First-principles data

monoclinic Li<sub>2</sub>Ni<sub>3</sub>GaO<sub>6</sub> (lithium nickel gallium oxide) (No. 5) by PBE+U => maximum site-projected spin moment 1.750 μB
MnS (I-4m2) by DFT (PBEsol) => maximum site-projected spin moment 3.642 μB [measured: MnS (α, Fm-3m): ordered moment = 5 μB (for Mn, 4.2 K)]
WFeCu2Sb2 (P4mm) by DFT (PBEsol) => maximum site-projected spin moment 1.744 μB
orthorhombic KBiMnO<sub>4</sub> (potassium bismuth manganese oxide) (No. 33) by r2SCAN meta-GGA => maximum site-projected spin moment 2.750 μB
MnBi2Se4, sheet by PBE+U => maximum site-projected spin moment 4.623 μB
orthorhombic La<sub>3</sub>NiSnO<sub>8</sub> (lanthanum nickel tin oxide) (No. 63) by PBE+U => maximum site-projected spin moment 1.500 μB
rhombohedral VO (vanadium oxide) (No. 166), uniaxial strain ε = +1% along [0001] by PBE+U => maximum site-projected spin moment 2.516 μB, E(ε) − E(0) 0.395 meV atom⁻¹, σ<sub>uniaxial</sub> (tensile > 0) 1.576 GPa
Co2VP2O9 (I4cm) by PBE+U => maximum site-projected spin moment 2.750 μB